Computed values

tetragonal Ga4Pt3MgSr2 (P-4m2) was studied in r2SCAN meta-GGA, where its mean atoms-in-molecules (AIM) basin volume for Sr equals 18.2 Å^3, its mean atoms-in-molecules (AIM) basin volume for Mg equals 6.9 Å^3, its mean atoms-in-molecules (AIM) basin volume for Pt equals 28.6 Å^3 and its mean atoms-in-molecules (AIM) basin volume for Ga equals 18.7 Å^3.
Within r²SCAN+U, trigonal W3RbCl9 (P-3) is found to have a bulk modulus B of 8 GPa.
hexagonal Ga3IrRhNiTi3 (P-6) was studied in r2SCAN meta-GGA, where its bulk resistivity times mean free path along the axis where the product is largest equals 147 ×10⁻¹⁶ Ω m².
Rb2AgAsCl6 (Fm-3m) was studied in r²SCAN+rVV10, where its max. NQR freq. (Cl) equals 15.9 MHz.